fluorinated α-Al2O3 (0001) surface with an F coverage of 15.3 nm⁻², reaction Al(OCH3)2* + F* + Si(CH3)3(OCH3)(g) → Al(OCH3)3* + SiF(CH3)3(g) at a top Al atom (originally bonded to 3 O and 3 F), 1.37 nm^2 surface supercell / r2SCAN+rVV10 (remark: not checked against measurements; a state may be metastable) / reaction energy of the ligand's uptake -0.06 eV
amorphous Si3N4 with surface densities of 4.3 NH2 and 4.3 NH per nm², MoO2Cl2 adsorbed on a full inhibitor layer of phenol (bound by phenol → C6H5O* + H*; 1.7 per nm²), less one molecule per cell,, simulation cell cross-section 1.16 nm² / HSE06-D3(BJ)//r2SCAN+rVV10 (remark: not checked against measurements; one patch of a glass that a learned potential made; the slab has a lower form) / molecular adsorption energy (negative if bound) -1.71 eV